B3LYP-D4/C-PCM with no outer waters gives aqueous [Pt(C2H3N3)(OH)4(H2O)] (octahedral, singlet, ligand bound by 1 ring N, protonated at ring N; ligand, in any protonation state: 1,2,4-triazole) a length of the bond between Pt and the ring N of the ligand of 2.044 Å, a shortest Pt–OH bond length of 1.966 Å, a greatest platinum–oxygen distance to coordinated OH⁻ of 2.019 Å and a Pt–OH₂ distance of 2.114 Å.